{"formula": "the reactant complex of the gas-phase ligand exchange Rh(CH3)F5 + Al(CH3)3 → Rh(CH3)2F4 + Al(CH3)2F", "case": "quartet", "xc": "PW6B95-D3(BJ)//ωB97X-D3(BJ)", "remark": "not checked against measurements; a species has a lower, rearranged form; a species is a high-lying quartet, not what would really form", "ΔH(298 K) relative to separated reactants [kJ/mol]": -391.6}
{"formula": "amorphous 2:3:1 indium-gallium-zinc oxide", "case": "O atom (bonded to 1 In and 2 Ga; 3.90 Å from the defect) at an O vacancy (charge 0; the missing O was bonded to 2 In and 2 Ga; nearest metals In at 1.9 Å, Ga at 1.9 Å, Ga at 2.4 Å, In at 2.4 Å and In at 3.6 Å)", "xc": "LAK on r2SCAN geometries", "remark": "such values missed their lab check; a learned potential made the glass", "¹⁷O quadrupolar coupling constant C_Q [MHz]": 5.35}